{"formula": "ScGa2AlN4", "sg": "No. 65", "case": "+1% (010) biaxial strain", "xc": "PET-MAD-S 1.6 (machine-learned potential)", "elastic strain energy [meV per atom]": 2.403, "⟨σ∥⟩ (tension positive) [GPa]": 3.937}
{"formula": "BaSr2CaO4", "sg": "No. 65", "case": "-2.4% (001) biaxial strain, out-of-plane dimension fixed", "xc": "r2SCAN", "elastic strain energy [meV per atom]": 14.52, "⟨σ∥⟩ (tension positive) [GPa]": -5.946}